DFT results

formula & space group & case & method & remark & result \\
\hline
AgVF6 & #148 & - & LAK & - & average volume per atom 13.4 Å³/atom \\
AgPbSBr & P4/nmm & - & r²SCAN & doubtful: it includes the strain energy of another functional's geometry & formation enthalpy -0.30 eV per atom \\
ordered Ba0.25Sr0.75Se0.25Te0.75 & #38 & +2% (010) biaxial strain, out-of-plane dimension fixed & mTASK & doubtful & me* 0.40 m_0 \\
CsIn3 & #119 & ε_[001] = -1%, uniaxial & revTPSS & doubtful: the gap is so narrow that the bands may be crossed or inverted & calculated Eg^dir 0.224 eV \\
NbAuGa & #194 & - & r²SCAN & - & N(E) within ~0.2 eV of EF 0.580 states/eV per atom; Voigt–Reuss–Hill shear modulus 69.92 GPa; isotropic Young's modulus in the Voigt–Reuss–Hill (VRH) scheme 184.7 GPa; elastic modulus C11 283.0 GPa; elastic modulus C12 157.7 GPa; elastic modulus C13 108.0 GPa \\
CrFe5Pd & #160 & - & SevenNet-l3i5 (machine-learned potential) & without LO-TO splitting & highest optical phonon frequency at Γ 433 cm^-1 \\
Ba2Na2Te2Se & #12 & - & r²SCAN & - & formation enthalpy -1.67 eV per atom \\
KNa2Ag3O6 & #12 & - & r²SCAN & - & avg. NN distance at the Na site (10 neighbors) 2.693 Å \\
Ru2FeAl & Fm-3m & spins tetrahedral & GGA-PBEsol & doubtful & ΔE vs. the FM-start solution 77.49 meV per Fe atom \\
ordered TiBr1.5Cl0.5I & #6 & strained +3% in shear between [001] and [010] & HSE06+D3 & - & mean nearest-neighbor separation 2.538 Å; minimum distance from I to its nearest neighbors 2.713 Å; longest center-to-vertex distance in the I coordination polyhedron 2.830 Å \\
Ni5PdGe3 & #38 & - & SCAN+rVV10 & - & N(E) within ~0.2 eV of EF 0.279 states/eV per atom \\
hexagonal MnNiSi & - & 6 GPa & HISS & - & N(E) within ~0.2 eV of EF 0.218 states/eV per atom; spin polarization near EF -15.20 %; highest spin moment of any atom 4.105 μ_B \\